First-principles data

ZnF2 (110) surface, ligand transfer F* + BBr3 → Br* + BFBr2, which hands Br to a top Zn atom (originally bonded to 5 F), 1.65 nm² surface cell; RPBE//r²SCAN+rVV10 (remark: not checked against measurements; the product has a lower form); reaction energy (from the most strongly bound state found to the separated products): 0.14 eV
wurtzite AlN in P63mc, Zr on Al's site next to Zr on Al's site, charge -2; r²SCAN; Bader charge of Al (one atom 3.3 Å from the defect's centre): 2.38 e; Bader charge of Al (one atom 3.5 Å from the defect's centre): 2.39 e; Bader charge of N (one atom 3.7 Å from the defect's centre): -2.33 e; Bader charge of N (one atom 3.9 Å from the defect's centre): -2.42 e; Bader charge of Al (mean over 2 atoms 4.1 Å from the defect's centre): 2.39 e
Ti(NMe2)4 adsorbed on bare β-Si3N4(0001), not dissociated, surface concentration 0.67E14 cm-2; r²SCAN+rVV10 (remark: the surface is metastable, as it has a lower form; at best metastable, as a reacted form is lower in r2SCAN+rVV10); shortest bond from adsorbate Ti to surface N: 2.05 Å; shortest bond from adsorbate N to surface Si: 1.86 Å; largest change in Ti-N bond length on adsorption: 0.255 Å; largest change in C-N bond length on adsorption: 0.048 Å; largest change in C-H bond length on adsorption: -0.016 Å
low-cristobalite SiO2(101) (single-silanol coverage: 4.9 nm⁻²), band of the O-H stretch of hydrogen-bonded OH bonded to Si (the lower in wavenumber of 2 such; one mode per cell) at the reacting site after the step Ge-O-H* + Hf(NMe2)4 → Ge-O-Hf(NMe2)3* + HNMe2 (earlier: GeCl4 binds at O-H and loses Cl as HCl, then H2O replaces the grafted group's Cl with OH, releasing HCl (three times)), cell area 1.6 nm²; PBEsol (remark: the product may have lower forms); mean length of the stretching bonds: 1.019 Å